Simulation summary

Calculations on Cd3F2Br2Cl2 (No. 69) with r2SCAN (remark: doubtful: the cell and its end members may not have kept one structure) yield an energy of mixing from Cd3F2Br4 and Cd3F2Cl4 in the I4/mmm structure of -1.274 meV/atom.

Calculations on Cd3F2Br3Cl (Fmm2) with PBE yield an energy of mixing from Cd3F2Br4 and Cd3F2Cl4 in the I4/mmm structure of 0.557 meV/atom.